Calculated properties

melt-quenched amorphous HfBaOx (Hf:Ba = 63:37) was studied in r²SCAN+rVV10 (remark: a learned potential made the glass), where its dens. equals 7.570 g/cm^3, its E equals 86.8 GPa, its mean number of nearest neighbours around a cation equals 6.35, its average nearest-neighbor bond length equals 2.367 Å and its energy of formation from the elements equals -3.57 eV atom⁻¹.
melt-quenched amorphous SiAsTe (atomic ratio Si:As:Te = 50:20:30) was studied in r²SCAN with HSE06's shift (remark: a learned potential made the glass), where its n (λ = 1550 nm) equals 3.421.